Formula; Space group; System; Functional; Remark; Seebeck coefficient at 900 K and a carrier concentration of 1e+18 cm⁻³ [uV/K]; Seebeck coefficient at 900 K and a carrier concentration of 1e+19 cm⁻³ [uV/K]; Seebeck coefficient at 900 K and a carrier concentration of 1e+20 cm⁻³ [uV/K]; Seebeck coefficient at 900 K and a carrier concentration of 1e+21 cm⁻³ [uV/K]
ordered WSe0.5S1.5; Pm; holes; r2SCAN + SOC; The undoped crystal's own electrons and holes change the coefficient by 10 μV/K or more up to 10¹⁸ per cm³ at 900 K, and the second set's often at heavier doping and lower temperature too. Those values hang on the gap, and on giving electrons and holes the same relaxation time. r2SCAN usually makes a gap too narrow. HSE06 gives these bands a gap of 1.39 eV; 544; 401; 214; 91